TiO2 anatase, single-domain I41/amd film, (001) orientation, biaxial strain of 0%, a ≤ b along the ideal anatase axes, fixed cell at 0 K
functional: DFT (LDA)
remark: the same calculation in r2SCAN+rVV10 missed its lab check
out-of-plane dielectric constant between fields of ±1 MV/cm: 27.4
out-of-plane induced polarization at 1 MV/cm: 2.34 μC cm⁻²
dielectric energy storage density under a field of 1 MV/cm perpendicular to the film: 1.17 J/cm³